Relaxed structures from a DFT study of Al(N(CH3)2)3F adsorbed on Al/Ru-terminated RuAl(110)

They can include metastable forms and reference structures, such as a clean host or a free molecule. Learned potentials proposed many of the starting structures, and made any amorphous part.

A slab (Al57C6FH18N3Ru56), relaxed in rev-vdW-DF2 with the first 56 atoms held:
141
Lattice="14.6617 0 0 -4.8872 12.0953 0 0 0 25" pbc="T T F"
Al 3.665 0 6
Al 10.996 0 6
Ru 1.222 0.864 6
Ru 8.553 0.864 6
Al 6.109 1.728 6
Al 13.44 1.728 6
Ru 3.665 2.592 6
Ru 10.996 2.592 6
Al 1.222 3.456 6
Al 8.553 3.456 6
Ru -1.222 4.32 6
Ru 6.109 4.32 6
Al 3.665 5.184 6
Al 10.996 5.184 6
Ru 1.222 6.048 6
Ru 8.553 6.048 6
Al -1.222 6.912 6
Al 6.109 6.912 6
Ru 3.665 7.776 6
Ru 10.996 7.776 6
Al 1.222 8.639 6
Al 8.553 8.639 6
Ru -1.222 9.503 6
Ru 6.109 9.503 6
Al -3.665 10.367 6
Al 3.665 10.367 6
Ru 1.222 11.231 6
Ru 8.553 11.231 6
Al 0 0 8.116
Al 7.331 0 8.116
Ru 4.887 0.864 8.116
Ru 12.218 0.864 8.116
Al 2.444 1.728 8.116
Al 9.774 1.728 8.116
Ru 0 2.592 8.116
Ru 7.331 2.592 8.116
Al 4.887 3.456 8.116
Al 12.218 3.456 8.116
Ru 2.444 4.32 8.116
Ru 9.774 4.32 8.116
Al 0 5.184 8.116
Al 7.331 5.184 8.116
Ru -2.444 6.048 8.116
Ru 4.887 6.048 8.116
Al 2.444 6.912 8.116
Al 9.774 6.912 8.116
Ru 0 7.776 8.116
Ru 7.331 7.776 8.116
Al -2.444 8.639 8.116
Al 4.887 8.639 8.116
Ru 2.444 9.503 8.116
Ru 9.774 9.503 8.116
Al 0 10.367 8.116
Al 7.331 10.367 8.116
Ru -2.444 11.231 8.116
Ru 4.887 11.231 8.116
Al 11.003 0.005 10.202
Ru 1.222 0.866 10.21
Ru 8.548 0.862 10.209
Al 6.101 1.729 10.198
Al 13.439 1.729 10.206
Ru 3.651 2.591 10.201
Ru 10.996 2.6 10.21
Al 1.211 3.45 10.205
Al 8.553 3.452 10.218
Ru -1.225 4.324 10.206
Al 3.685 5.188 10.23
Al 10.996 5.197 10.198
Ru 1.221 6.032 10.201
Al -1.218 6.915 10.204
Ru 3.669 7.759 10.202
Ru 11 7.793 10.2
Al 1.219 8.631 10.203
Al 8.54 8.622 10.228
Ru -1.219 9.505 10.211
Ru 6.12 9.497 10.202
Al -3.655 10.376 10.207
Al 3.667 10.361 10.192
Ru 1.218 11.228 10.208
Ru 8.568 11.229 10.204
Al -1.224 12.094 10.206
Ru 6.126 4.343 10.256
Ru 8.523 6.038 10.256
Al 6.112 6.91 10.312
Al 0.009 0.004 12.344
Ru 4.871 0.862 12.293
Ru 12.229 0.877 12.302
Al 2.44 1.728 12.342
Al 9.792 1.702 12.324
Ru 7.343 2.521 12.294
Ru 0.001 2.583 12.31
Al 4.874 3.456 12.255
Al 12.254 3.465 12.336
Ru 2.421 4.311 12.291
Ru 9.841 4.284 12.289
Al -0.007 5.182 12.337
Ru -2.433 6.071 12.294
Al 2.393 6.915 12.287
Al 9.78 6.925 12.255
Ru -0.016 7.781 12.305
Al 4.895 8.622 12.256
Al -2.451 8.657 12.341
Ru 2.448 9.502 12.286
Ru 9.78 9.522 12.289
Al 0.004 10.363 12.343
Al 7.331 10.419 12.287
Ru -2.432 11.242 12.31
Ru 4.871 11.22 12.28
Al 2.429 12.069 12.331
Al 7.323 5.2 12.495
Ru 4.797 6.049 12.508
Ru 7.358 7.863 12.51
H 7.683 2.769 14.431
H 9.514 4.085 14.423
N 7.541 4.897 14.569
H 6.016 3.394 14.717
H 9.451 5.864 14.718
N 4.596 6.172 14.728
N 7.294 8.098 14.729
H 4.012 8.247 14.792
H 5.512 9.309 14.786
C 7.067 3.556 14.957
H 4.45 4.045 15.05
H 2.909 4.908 15.011
C 8.964 4.917 14.955
H 9.029 9.293 15.022
H 2.706 7.096 15.079
H 9.355 7.557 15.061
H 7.016 10.184 15.076
Al 6.469 6.401 15.151
C 3.964 4.976 15.345
C 3.778 7.291 15.27
C 6.492 9.229 15.267
C 8.627 8.315 15.353
H 7.209 3.368 16.038
H 9.099 4.717 16.034
H 3.981 5.053 16.448
H 3.922 7.381 16.363
H 6.358 9.124 16.36
H 8.542 8.322 16.456
F 6.519 6.33 16.849

A slab (Al57C6FH18N3Ru56), relaxed in rev-vdW-DF2 with the first 56 atoms held:
141
Lattice="14.6617 0 0 -4.8872 12.0953 0 0 0 25" pbc="T T F"
Al 3.665 0 6
Al 10.996 0 6
Ru 1.222 0.864 6
Ru 8.553 0.864 6
Al 6.109 1.728 6
Al 13.44 1.728 6
Ru 3.665 2.592 6
Ru 10.996 2.592 6
Al 1.222 3.456 6
Al 8.553 3.456 6
Ru -1.222 4.32 6
Ru 6.109 4.32 6
Al 3.665 5.184 6
Al 10.996 5.184 6
Ru 1.222 6.048 6
Ru 8.553 6.048 6
Al -1.222 6.912 6
Al 6.109 6.912 6
Ru 3.665 7.776 6
Ru 10.996 7.776 6
Al 1.222 8.639 6
Al 8.553 8.639 6
Ru -1.222 9.503 6
Ru 6.109 9.503 6
Al -3.665 10.367 6
Al 3.665 10.367 6
Ru 1.222 11.231 6
Ru 8.553 11.231 6
Al 0 0 8.116
Al 7.331 0 8.116
Ru 4.887 0.864 8.116
Ru 12.218 0.864 8.116
Al 2.444 1.728 8.116
Al 9.774 1.728 8.116
Ru 0 2.592 8.116
Ru 7.331 2.592 8.116
Al 4.887 3.456 8.116
Al 12.218 3.456 8.116
Ru 2.444 4.32 8.116
Ru 9.774 4.32 8.116
Al 0 5.184 8.116
Al 7.331 5.184 8.116
Ru -2.444 6.048 8.116
Ru 4.887 6.048 8.116
Al 2.444 6.912 8.116
Al 9.774 6.912 8.116
Ru 0 7.776 8.116
Ru 7.331 7.776 8.116
Al -2.444 8.639 8.116
Al 4.887 8.639 8.116
Ru 2.444 9.503 8.116
Ru 9.774 9.503 8.116
Al 0 10.367 8.116
Al 7.331 10.367 8.116
Ru -2.444 11.231 8.116
Ru 4.887 11.231 8.116
Al 3.662 0.002 10.185
Ru 1.228 0.886 10.24
Ru 8.549 0.864 10.21
Al 6.11 1.741 10.197
Al 13.456 1.736 10.231
Ru 3.64 2.592 10.24
Ru 10.995 2.578 10.203
Al 8.552 3.457 10.208
Ru -1.218 4.307 10.207
Ru 6.107 4.332 10.207
Al 3.652 5.17 10.23
Al 10.993 5.176 10.204
Ru 1.231 6.041 10.207
Ru 8.555 6.049 10.211
Al -1.22 6.907 10.195
Al 6.121 6.919 10.209
Ru 3.68 7.772 10.205
Ru 10.997 7.774 10.21
Al 1.228 8.643 10.206
Al 8.555 8.641 10.208
Ru -1.223 9.503 10.21
Ru 6.11 9.505 10.211
Al -3.674 10.368 10.198
Al 3.664 10.366 10.206
Ru 1.221 11.236 10.211
Ru 8.542 11.236 10.208
Al 6.099 12.09 10.206
Al 1.22 3.458 10.29
Al 7.343 0.009 12.342
Ru 4.901 0.829 12.263
Ru 12.2 0.854 12.292
Al 9.766 1.726 12.338
Ru 7.328 2.599 12.304
Al 4.891 3.446 12.283
Al 12.177 3.459 12.29
Ru 9.76 4.321 12.306
Al 0.005 5.171 12.278
Al 7.328 5.193 12.339
Ru -2.439 6.05 12.288
Ru 4.897 6.058 12.291
Al 9.782 6.909 12.34
Al 2.446 6.951 12.291
Ru -0.013 7.765 12.288
Ru 7.349 7.785 12.311
Al -2.453 8.631 12.34
Al 4.901 8.638 12.343
Ru 2.457 9.514 12.307
Ru 9.774 9.507 12.304
Al 0.021 10.339 12.337
Al 7.329 10.366 12.341
Ru -2.415 11.208 12.266
Ru 4.881 11.223 12.309
Al -4.88 12.088 12.285
Al 2.43 1.747 12.424
Ru -0.071 2.596 12.489
Ru 2.461 4.388 12.488
F 2.539 1.601 14.398
N -0.19 2.606 14.725
N 2.49 4.51 14.722
H 13.054 1.014 14.856
H -0.899 4.618 14.946
H 4.461 5.322 14.85
H 0.823 5.84 14.943
H 0.099 0.501 15.015
H 12.5 3.372 15.025
H 4.381 3.542 15.016
H 2.414 6.623 15.025
Al 1.637 2.872 15.229
C 14.043 1.293 15.275
C -1.117 3.604 15.308
C 3.87 4.482 15.273
C 1.851 5.713 15.306
H 13.962 1.34 16.378
H -1.063 3.588 16.413
H 3.853 4.578 16.375
H 1.847 5.655 16.411
H 3.128 0.822 16.64
N 1.901 2.508 16.986
C 2.712 1.407 17.472
H 0.737 4.117 17.722
H 2.123 0.716 18.111
H 3.561 1.766 18.091
C 1.352 3.277 18.081
H 0.707 2.659 18.743
H 2.147 3.706 18.729

A slab (Al57C6FH18N3Ru56), relaxed in rev-vdW-DF2 with the first 56 atoms held:
141
Lattice="14.6617 0 0 -4.8872 12.0953 0 0 0 25" pbc="T T F"
Al 3.665 0 6
Al 10.996 0 6
Ru 1.222 0.864 6
Ru 8.553 0.864 6
Al 6.109 1.728 6
Al 13.44 1.728 6
Ru 3.665 2.592 6
Ru 10.996 2.592 6
Al 1.222 3.456 6
Al 8.553 3.456 6
Ru -1.222 4.32 6
Ru 6.109 4.32 6
Al 3.665 5.184 6
Al 10.996 5.184 6
Ru 1.222 6.048 6
Ru 8.553 6.048 6
Al -1.222 6.912 6
Al 6.109 6.912 6
Ru 3.665 7.776 6
Ru 10.996 7.776 6
Al 1.222 8.639 6
Al 8.553 8.639 6
Ru -1.222 9.503 6
Ru 6.109 9.503 6
Al -3.665 10.367 6
Al 3.665 10.367 6
Ru 1.222 11.231 6
Ru 8.553 11.231 6
Al 0 0 8.116
Al 7.331 0 8.116
Ru 4.887 0.864 8.116
Ru 12.218 0.864 8.116
Al 2.444 1.728 8.116
Al 9.774 1.728 8.116
Ru 0 2.592 8.116
Ru 7.331 2.592 8.116
Al 4.887 3.456 8.116
Al 12.218 3.456 8.116
Ru 2.444 4.32 8.116
Ru 9.774 4.32 8.116
Al 0 5.184 8.116
Al 7.331 5.184 8.116
Ru -2.444 6.048 8.116
Ru 4.887 6.048 8.116
Al 2.444 6.912 8.116
Al 9.774 6.912 8.116
Ru 0 7.776 8.116
Ru 7.331 7.776 8.116
Al -2.444 8.639 8.116
Al 4.887 8.639 8.116
Ru 2.444 9.503 8.116
Ru 9.774 9.503 8.116
Al 0 10.367 8.116
Al 7.331 10.367 8.116
Ru -2.444 11.231 8.116
Ru 4.887 11.231 8.116
Al 3.687 0.013 10.239
Ru 1.215 0.856 10.199
Ru 8.541 0.875 10.216
Al 6.087 1.709 10.237
Al 13.436 1.725 10.218
Ru 3.648 2.607 10.187
Ru 10.997 2.589 10.211
Al 1.219 3.455 10.232
Al 8.564 3.463 10.216
Ru -1.223 4.312 10.206
Ru 6.117 4.322 10.194
Al 10.999 5.183 10.202
Ru 1.234 6.032 10.214
Ru 8.558 6.062 10.2
Al -1.215 6.911 10.208
Al 6.093 6.894 10.238
Ru 3.681 7.765 10.225
Ru 11.004 7.774 10.21
Al 1.228 8.634 10.186
Al 8.564 8.649 10.213
Ru -1.221 9.508 10.219
Ru 6.114 9.493 10.217
Al -3.671 10.361 10.203
Al 3.667 10.367 10.206
Ru 1.213 11.231 10.223
Ru 8.544 11.233 10.21
Al 6.097 12.091 10.202
Al 3.674 5.194 10.274
Al 2.459 1.689 12.238
Al 4.841 3.493 12.19
Al 14.638 0.015 12.333
Ru 12.185 0.84 12.302
Al 9.768 1.742 12.336
Ru -0.012 2.602 12.313
Ru 7.338 2.58 12.303
Al 12.225 3.44 12.34
Ru 9.812 4.348 12.305
Al -0.042 5.223 12.294
Al 7.361 5.171 12.272
Ru 12.203 6.051 12.299
Al 2.481 6.862 12.288
Al 9.769 6.935 12.338
Ru 0.037 7.82 12.29
Ru 7.336 7.774 12.29
Al -2.426 8.627 12.346
Al 4.887 8.627 12.338
Ru 2.416 9.475 12.293
Ru 9.797 9.518 12.32
Al 7.344 10.351 12.348
Al -0.019 10.452 12.34
Ru -2.474 11.22 12.291
Ru 4.895 11.22 12.301
Al 2.451 12.059 12.301
Ru 4.932 0.985 12.483
Ru 2.367 4.269 12.472
Ru 4.937 6.008 12.546
H 6.941 3.008 14.226
N 4.944 2.202 14.523
H 0.378 2.891 14.616
N 2.141 4.097 14.649
N 5.013 5.745 14.733
H 1.906 1.972 14.771
C 6.362 2.332 14.928
Al 4.051 4.042 14.935
H 6.983 4.899 14.88
H 6.851 1.349 14.982
H 1.79 6.19 14.966
H 3.387 7.119 15.013
C 1.404 2.895 15.075
H 0.36 5.162 15.117
H 3.36 0.902 15.172
H 6.895 6.648 15.153
C 1.445 5.218 15.327
C 6.372 5.691 15.329
H 4.991 0.27 15.415
C 4.359 6.874 15.447
H 4.989 7.777 15.361
C 4.376 1.185 15.463
H 6.464 2.821 15.918
H 1.272 2.875 16.175
H 1.595 5.156 16.421
H 6.304 5.513 16.419
H 4.375 1.566 16.499
H 4.235 6.63 16.519
F 4.162 3.896 16.634

A slab (Al57C6FH18N3Ru56), relaxed in rev-vdW-DF2 with the first 56 atoms held:
141
Lattice="14.6617 0 0 -4.8872 12.0953 0 0 0 25" pbc="T T F"
Al 3.665 0 6
Al 10.996 0 6
Ru 1.222 0.864 6
Ru 8.553 0.864 6
Al 6.109 1.728 6
Al 13.44 1.728 6
Ru 3.665 2.592 6
Ru 10.996 2.592 6
Al 1.222 3.456 6
Al 8.553 3.456 6
Ru -1.222 4.32 6
Ru 6.109 4.32 6
Al 3.665 5.184 6
Al 10.996 5.184 6
Ru 1.222 6.048 6
Ru 8.553 6.048 6
Al -1.222 6.912 6
Al 6.109 6.912 6
Ru 3.665 7.776 6
Ru 10.996 7.776 6
Al 1.222 8.639 6
Al 8.553 8.639 6
Ru -1.222 9.503 6
Ru 6.109 9.503 6
Al -3.665 10.367 6
Al 3.665 10.367 6
Ru 1.222 11.231 6
Ru 8.553 11.231 6
Al 0 0 8.116
Al 7.331 0 8.116
Ru 4.887 0.864 8.116
Ru 12.218 0.864 8.116
Al 2.444 1.728 8.116
Al 9.774 1.728 8.116
Ru 0 2.592 8.116
Ru 7.331 2.592 8.116
Al 4.887 3.456 8.116
Al 12.218 3.456 8.116
Ru 2.444 4.32 8.116
Ru 9.774 4.32 8.116
Al 0 5.184 8.116
Al 7.331 5.184 8.116
Ru -2.444 6.048 8.116
Ru 4.887 6.048 8.116
Al 2.444 6.912 8.116
Al 9.774 6.912 8.116
Ru 0 7.776 8.116
Ru 7.331 7.776 8.116
Al -2.444 8.639 8.116
Al 4.887 8.639 8.116
Ru 2.444 9.503 8.116
Ru 9.774 9.503 8.116
Al 0 10.367 8.116
Al 7.331 10.367 8.116
Ru -2.444 11.231 8.116
Ru 4.887 11.231 8.116
Ru 8.555 0.86 10.206
Al 6.12 1.734 10.205
Al 13.44 1.732 10.218
Ru 3.68 2.592 10.2
Ru 10.996 2.583 10.21
Al 1.229 3.454 10.198
Al 8.554 3.455 10.206
Ru -1.218 4.322 10.209
Ru 6.109 4.318 10.21
Al 3.668 5.185 10.205
Al 10.99 5.179 10.202
Ru 1.226 6.051 10.208
Ru 8.537 6.05 10.204
Al -1.223 6.918 10.192
Al 6.098 6.903 10.207
Ru 3.663 7.774 10.211
Ru 10.985 7.782 10.203
Al 1.225 8.648 10.203
Al 8.566 8.657 10.228
Ru -1.226 9.52 10.202
Ru 6.105 9.486 10.2
Al 3.662 10.364 10.204
Ru 1.222 11.246 10.201
Al -1.241 12.091 10.23
Al 6.109 12.081 10.198
Ru 1.205 0.841 10.256
Al -3.668 10.37 10.312
Ru 8.582 11.241 10.256
Al 7.338 0.002 12.337
Ru 4.91 0.873 12.291
Ru 12.151 0.9 12.289
Al 2.458 1.728 12.255
Al 9.738 1.719 12.335
Ru 7.33 2.6 12.31
Ru -0.012 2.663 12.294
Al 4.891 3.455 12.343
Al 12.201 3.483 12.324
Ru 2.46 4.322 12.293
Ru 9.764 4.307 12.302
Al 0.015 5.21 12.331
Al 7.322 5.179 12.345
Ru 4.875 6.037 12.31
Ru -2.427 6.059 12.28
Al 2.439 6.916 12.343
Al 9.774 6.861 12.287
Ru -0.005 7.777 12.286
Ru 7.325 7.757 12.289
Al 4.895 8.621 12.341
Al -2.453 8.658 12.257
Ru 2.46 9.498 12.305
Al 0.05 10.364 12.287
Al 7.325 10.355 12.255
Ru 4.877 11.208 12.294
Ru 9.745 9.417 12.51
Ru -2.354 11.23 12.509
Al -4.879 12.08 12.494
H 12.481 1.111 14.422
H -0.346 2.42 14.426
N 14.451 0.291 14.568
H 1.319 1.79 14.715
N 9.804 9.186 14.73
N -2.155 11.107 14.729
H 7.65 11.427 14.716
H -3.082 7.965 14.789
H -1.582 9.03 14.796
H 4.423 0.271 15.011
C 13.028 0.277 14.953
C 0.267 1.632 14.954
H 8.064 7.998 15.021
H 2.884 1.139 15.05
H 10.07 7.099 15.078
H 7.744 9.736 15.056
H -0.27 10.174 15.081
Al -4.028 10.881 15.151
C 3.368 0.206 15.345
C 10.6 8.051 15.269
C -1.343 9.986 15.272
C 8.469 8.975 15.35
H 12.894 0.476 16.033
H 0.125 1.822 16.034
H 3.35 0.129 16.448
H 10.734 8.157 16.362
H -1.486 9.898 16.366
H 8.552 8.969 16.453
F -4.08 10.954 16.848
